DFT results

- Cs2BaHg2S4 (C2/m, No. 12): DFT (r2SCAN) average distance from Hg to its 4 nearest neighbors 2.639 Å
- A15 triniobium germanide (Pm-3n, No. 223): mBEEF N(E) within ~0.4 eV of EF 1.044 states/eV per atom
- Sc2In3N5(11-20) surface (R3m, No. 160), 7.0 Å thin film: r2SCAN+D3(BJ)-ATM+SOC ionisation energy 4.63 eV
- Ca2PtRhSi2 (P21/m, No. 11): TPSS (remark: doubtful: it includes the strain energy of another functional's geometry) formation enthalpy -0.80 eV atom⁻¹